BaPdSbO6 [P312] | r²SCAN | m(Pd): 0.25 Bohr magnetons | m(O): 0.11 Bohr magnetons
BaSr2RhIn [P4/mmm] | r²SCAN | m(Ba): 0.16 Bohr magnetons | m(Rh): 0.08 Bohr magnetons
RbLiUBr$_{5}$ [C2/c] | r²SCAN+U | m(U): 2.79 Bohr magnetons
CoPd$_{4}$Pt$_{5}$ [P4/mmm] | r²SCAN | m(Co): 2.28 Bohr magnetons
ScMnFeSi$_{2}$ [I-4m2] | r²SCAN | m(Sc): -0.06 Bohr magnetons | m(Mn): 2.52 Bohr magnetons | m(Fe): 1.90 Bohr magnetons | m(Si): -0.07 Bohr magnetons
Y2Sc2Ge2O [I4/mmm] | r²SCAN | m(Y): 0.18 Bohr magnetons | m(Sc): 0.14 Bohr magnetons | m(Ge): -0.05 Bohr magnetons
WFeNi$_{2}$ [I4/mmm] | r²SCAN | m(W): -0.37 Bohr magnetons | m(Fe): 2.53 Bohr magnetons | m(Ni): -0.13 Bohr magnetons
Sc$_{8}$CoAu$_{2}$ [C2/m] | r²SCAN | m(Co): 1.25 Bohr magnetons
KEuFeO3 [Cmcm] | r²SCAN+U | m(Eu): 6.41 Bohr magnetons | m(Fe): -3.51 Bohr magnetons
TlCeBr$_{4}$ [C2/c] | r²SCAN+U | m(Ce): 1.00 Bohr magnetons
Sc$_{6}$PtSe$_{2}$ [P-62m] | r²SCAN | m(Pt): 0.03 Bohr magnetons
CrNpF6 [R-3] | r²SCAN+U | m(Cr): 2.47 Bohr magnetons | m(Np): 3.41 Bohr magnetons
Ce$_{2}$PuO$_{6}$ [P-3m1] | r²SCAN | m(Ce): 0.04 Bohr magnetons | m(Pu): 3.61 Bohr magnetons
Fe$_{3}$Co [P2$_{1}$/m] | r²SCAN | m(Co): 2.03 Bohr magnetons
K4MnS4 [P42/nmc] | r²SCAN+rVV10 | m(Mn): 2.74 Bohr magnetons | m(S): -0.03 Bohr magnetons
Mn4CoPt15 [P4/mmm] | r²SCAN | m(Co): 2.36 Bohr magnetons